formula, space group, system, method, "near-Fermi-level density of states (DOS, window half-width ≈ 0.4 eV) [states/eV per atom]"
SnCu4Sb, "F-43m, cubic", -, r2SCAN, 0.310
Cu3Ni, "P4/mmm, tetragonal", "neutral nickel on the copper site (next to 12 Cu), 32-atom cell", r2SCAN, 0.762
GaPtV6, "Pm-3, cubic", "neutral vacant gallium site, 32-atom cell", r2SCAN, 1.151
Zr6HfSc, "Amm2, orthorhombic", -, SCAN+rVV10, 0.898